Computed values

gaseous GaH2(OMe), name: dihydrido(methoxo)gallium
functional: binary-encounter-Bethe (BEB) theory on Hartree-Fock orbitals with an ωB97M-V threshold
remark: this method missed its lab check
peak total electron-impact ionization cross section: 8.03 Å²

surface step NH3* + F* → NH2* + HF* on the Mo/Si-terminated (110) surface of tetragonal MoSi2
functional: r2SCAN+rVV10//rev-vdW-DF2
remark: the same calculation in rev-vdW-DF2 missed its lab check
activation barrier from the separately adsorbed reactants: 1.25 eV

(2×2) fcc-hollow O adlayer (0.25 ML) on Ir(111) with a further 11.8 F per nm² adsorbed, 1.02 nm² supercell
functional: RPBE//r2SCAN+rVV10
remark: a rebuilt layer, which a real surface needn't reach; r2SCAN+rVV10 missed its lab check on level shifts; r2SCAN+rVV10's magnetism here may be an artefact
work function: 8.14 eV
change in work function from the unmodified surface: 2.71 eV

polar orthorhombic (Pca21) ZrO2 with Sn on 6.25% of the cation sites, (111) film at 0% biaxial strain, one quasi-random Zr30Sn2O64 cell, uniform polarization reversal with oxygen crossing the cation planes, through Pbcm
functional: r2SCAN+rVV10
remark: this method missed its lab check; real films switch at far lower fields
intrinsic coercive field from the path's steepest slope (forward): 13.4 MV/cm
intrinsic coercive field from the path's steepest slope (backward): 13.8 MV/cm

third transition state in the aqueous cleavage of the Si-P bond of SiH2(OH)-PH2 (a cluster model of phosphorus-doped silicon) by OH⁻ with N(CH3)4⁺, 3 further explicit waters, etchant at 1 mol/L, its parts already together, associative path; at this point: H transfer
functional: B3LYP-D4/C-PCM
Si-P distance (bond to the leaving group): 4.111 Å
magnitude of the imaginary frequency: 1192 cm-1

gas-phase ion-pair formation e⁻ + SnH3(hmds) → SnH3⁻ + hmds⁺ (rearranged) + e⁻, hmds: bis(trimethylsilyl)amido
functional: ωB97M-V//ωB97X-D3(BJ)
remark: not checked against measurements
thermochemical threshold energy at 0 K: 7.12 eV

a-In–Ga–Zn–O with cation ratio In:Ga:Zn = 1:3:6, In atom (neighbours O at 2.05, 2.07, 2.16 and 2.18 Å; nearest metal Zn at 3.04 Å; 3.99 Å from the defect) at an O vacancy holding one H (charge 0; as H on metal; the missing O was bonded to 2 Ga and 2 Zn; nearest metals Ga at 1.8 Å, Ga at 2.1 Å, Zn at 2.5 Å, Zn at 2.9 Å and Zn at 2.9 Å)
functional: r²SCAN
remark: not checked against measurements; a learned potential made the glass; this method's Ga and In couplings were 30 to 70% too small in two measured radicals; the isotropic part lacks core polarization; this form is never the stable one in HSE06
isotropic ¹¹⁵In hyperfine coupling: 461 MHz
principal ¹¹⁵In hyperfine value (smallest in size): 429 MHz
principal ¹¹⁵In hyperfine value (middle in size): 437 MHz
principal ¹¹⁵In hyperfine value (largest in size): 517 MHz

bare α-Al2O3(0001), reaction AlCl3(NMe3)* + 3 H* (on O) → Al vacancy holding 3 H + AlCl3(NMe3)(g) at a top Al atom (originally bonded to 3 O), 1.37 nm² cell
functional: RPBE//r2SCAN+rVV10
remark: not checked against measurements; a state may be metastable
desorption energy of the etch product: 0.52 eV

hafnon (hafnium silicate), La-Si pair (La_Hf–Si_Hf), energetically preferred configuration in each charge state
functional: HSE06
remark: the supercell may bias an open shell's anisotropy; not checked against measurements
transition level above the valence band top at a hydrostatic volume change of -1.5% (-1/-2): 5.689 eV
transition level above the valence band top at a hydrostatic volume change of +1.5% (-1/-2): 5.153 eV
transition level above the valence band top at +2% biaxial strain in the (001) plane (-1/-2): 4.936 eV
transition level above the valence band top at -1% strain under uniaxial stress along [100] in the most favourable orientation (-1/-2): 5.654 eV
transition level above the valence band top at +1% strain under uniaxial stress along [100] in the most favourable orientation (-1/-2): 5.412 eV

a Si dangling bond (backed by three C) with added O near the interface of nitrided SiO2 on the polar faces of 4H-SiC, 0.7 Å into the 4H-SiC from interface 1, the Si face, (0001), of 4H-SiC against nitrided SiO2
functional: HSE06
remark: one site in one model; the site was built around H, so may be tight; a lower structure may be missing; not checked against measurements
binding energy (positive if bound) relative to a free O atom (charge 0 before and after): 4.74 eV

monoclinic hafnium oxide, Zr-N pair (Zr_Hf–N_i), charge state 0, total spin 1/2, approximate point group C1
functional: PBEsol on HSE06 geometries
remark: this charge is never the stable one
net spin on all the Hf atoms: 0.00 electrons
net spin on all the N atoms: 0.62 electrons
net spin on all the O atoms: 0.37 electrons
net spin on all the Zr atoms: 0.01 electrons

bare zinc-blende ZnS(110), C atom (bonded to 2 O and C) of intact adsorbed acetic acid, adsorbed at a surface density of 0.82 × 10¹⁴ per cm²
functional: HSE06 ΔSCF on r2SCAN+rVV10 geometries
remark: its lab check passed, but had no case like this; less sure, as electrons probably drifted into a level that the hole pulls down
core-level C 1s binding energy (from the vacuum level of the adsorbate-free surface, calibrated to one measured line): 294.83 eV

substitutional Be on the W site in amorphous W36Si14N50, averaged over sites
functional: r²SCAN
remark: a learned potential made the glass
magnetic moment of Be: 0 μB
distance from Be to its nearest atom: 1.66 Å

nitrogen ingress at the (100) face of rhodium, 5.2 at./nm² of adsorbed N (3 per simulation cell), surface-to-subsurface migration of the weakest-bound atom between its most stable sites, final depth up to 2.15 Å, others as surface spectators
functional: r2SCAN+rVV10 on rescaled rev-vdW-DF2 geometries
remark: not checked against measurements
overall barrier (without zero-point energy): 1.49 eV

zincblende Si0.5Ge0.5, vanadium interstitial, an ordered alloy, charge +1, spin 2, about Td symmetry, nucleus: Si with 4 Ge at 2.40 Å, 4.62 Å from the atom with the most spin, mean of 12 alike
functional: HSE06
remark: the ground state is unsure; a mean over unlike nuclei or directions
net spin on the atom (in its Voronoi cell): 0.005 electrons
net s spin on the atom (in its PAW sphere): 0.001 electrons
net p spin on the atom (in its PAW sphere): -0.002 electrons
net d spin on the atom (in its PAW sphere): 0.001 electrons

titanium trialuminide (TiAl3) (space group I4/mmm, #139), vacancy-assisted Os migration, Os substituting for Al together with an Al vacancy as the initial state, whose lowest-energy solute-vacancy complex places Os on an Ti site
functional: PBEsol on r2SCAN geometries
remark: the same calculation in r2SCAN missed its lab check
activation energy of diffusion at a fixed vacancy concentration: 0.90 eV

gadolinium-doped Hf0.5Zr0.5O2 in the polar Pca2_1 phase, Gd on 12.5% of cation sites with compensating V_O on 3.12% of O sites, (001) film, -2% biaxial strain, one Hf14Zr14Gd4O62 SQS, lowest-barrier unconstrained switching path found, 32 f.u.
functional: HSE06 on r2SCAN+rVV10 geometries
remark: not checked against measurements
switching barrier: 55.5 meV per formula unit

bare tetragonal SrTiO3(001), TiO2-ended, ordered monolayer of the phosphonic acid C18H39O3P (R-PO(OH)2 → RPO3H* + H*, R = octadecyl, H* on a surface anion), molecules packed at 3.3 per nm², 1 to a cell
functional: r2SCAN+rVV10 on rev-vdW-DF2 geometries
remark: this kind of calculation missed its lab check; such changes were mostly too negative
change in work function on coating (the step in the vacuum level, with no band bending): -0.82 eV

bare RuAl(110), surface Ru atom (bonded to 6 Al and 4 Ru, and to Ru of the adsorbate; level with the adsorbate-free surface's top heavy atom) beside intact adsorbed RuCp2, coverage 1.00 per nm²
functional: RPBE ΔSCF on r2SCAN+rVV10 geometries
remark: its lab check passed, but had no case like this; partly dissociated, with a bond stretched by over 18%; at best metastable, as a reacted form is lower
core-level Ru 3d5/2 binding-energy shift (relative to the substrate's own line): 0.16 eV

Hf0.5Zr0.5O2 (polar orthorhombic, No. 29) doped with La on 6.25% of cation sites and H on 3.12% of anion sites, no applied stress, one quasirandom Hf15Zr15La2O62H2 supercell, lowest-energy route found for polarity inversion of 32 f.u., path unconstrained
functional: LDA
remark: not checked against measurements
switching barrier: 38.8 meV per formula unit

As vacancy near the interface of pseudomorphic In0.5Al0.5As on In0.5Ga0.5As(001), 8.1 Å from interface 2 on the In0.5Al0.5As side, at a site with 2 Al and 2 In nearest neighbours
functional: r²SCAN
remark: one site in one model; one charge is only metastable; the same calculation in HSE06 missed its lab check
transition level above valence band of In0.5Ga0.5As (+1/0): 0.58 eV
transition level above valence band of In0.5Ga0.5As (+1/-1): 0.53 eV
transition level above valence band of In0.5Ga0.5As (0/-1): 0.47 eV

the gas-phase protolysis Ta((CH3)3CN)(N(CH3)2)3 + CH3CH(CH3)OH → Ta(CH3CH(CH3)O)((CH3)3CN)(N(CH3)2)2 + HN(CH3)2
functional: transition-state theory with Eckart tunneling on r2SCAN-D4//ωB97X-D3(BJ)
remark: the same calculation in ωB97M-V missed its lab check on rates; overstated, as the saddle lies below the reactants
log10 of the rate constant in cm³ molecule⁻¹ s⁻¹ (100 °C, high-pressure limit): -11.5
log10 of the rate constant in cm³ molecule⁻¹ s⁻¹ (200 °C, high-pressure limit): -12.5
log10 of the rate constant in cm³ molecule⁻¹ s⁻¹ (300 °C, high-pressure limit): -13.2
log10 of the rate constant in cm³ molecule⁻¹ s⁻¹ (400 °C, high-pressure limit): -13.6

combined attack of HF and H3O⁺ on an Y(OH)2(H2O)-OY(OH)2(H2O) cluster representing Y2O3 with Y–O bond rupture in aqueous medium, 3 more waters included explicitly, 1 mol dm⁻³ etchant with its components already associated, metal first takes up the new ligand
functional: PBE0-D3(BJ)/SMD//B3LYP-D4
remark: this method missed its lab check; includes the metal's uptake of water; the metal may hold too few waters; forms with a further bridge, which can be much lower, were left out
Gibbs energy of the intermediate relative to the separated reactants (with the bond whole and a new group other than water on the metal, 25 °C): -192.4 kJ/mol
Gibbs energy of the second transition state relative to the separated reactants (Y-O breaks, 25 °C): -149.8 kJ/mol
Gibbs energy of the product complex relative to the separated reactants (25 °C): -171.5 kJ/mol

a-GaZnO (Ga:Zn = 1:1), O atom (bonded to 1 Ga and 2 Zn at 1.81 to 2.01 Å), non-defective cell, melt-quench realization 4
functional: r2SCAN with semicore states
remark: such values missed their lab check; a learned potential made the glass
quadrupole coupling C_Q of ¹⁷O: 4.97 MHz